Simulation summary

Nb3CN2 (P-3m1), biaxial ε∥ = -1.2%, (0001) plane; DFT-PBEsol; atomic volume: 10.6 Å3/atom